Calculated properties

hybrid DFT (HSE06) predicts that an O vacancy near the interface of nitrided SiO2 on 4H-SiC(11-20) (5.3 Å into the amorphous SiO2 from interface 1, at a site bonded to 2 Si) (remark: one site in one model; one charge is only metastable; this method missed its lab check; includes rebonding) has a vertical transition level for charge +1 to 0 above the VBM of 4H-SiC of 3.38 eV, an ionic relaxation energy in charge state 0 after a vertical transition from charge state +1 of 4.27 eV and a total mass-weighted displacement, +1/0 of 9.6 amu^½ Å.